First-principles data

## FeNi7 (P4/mmm), neutral Ni vacancy (VNi) (site 3 of 3), periodic cell with 32 atoms
GGA-PBEsol results
electronic density of states near the Fermi level (within about 0.4 eV): 1.190 states/eV per atom
degree of spin polarisation around EF: -54.97 %
total magnetization of the cell: 27.48 μ_B
largest atomic spin magnetic moment: 2.840 μ_B